Calculated properties

When a Ga atom (bonded to 4 O; 3.50 Å from the defect) at interstitial H (charge -1; as a hydroxyl; nearest metals Zn at 2.3 Å, In at 2.5 Å, In at 2.6 Å, In at 3.0 Å and Ga at 3.5 Å) in a-InGaZnO4 at a low density of 5.53 g/cm³ is calculated with HSE06 on r²SCAN geometries (remark: such values missed their lab check; a learned potential made the glass; metals trap two of the electrons, and in HSE06 such forms are almost never as stable as charge +1; includes a lasting rearrangement of the glass), the ⁷¹Ga quadrupolar coupling constant C_Q is -10.0 MHz.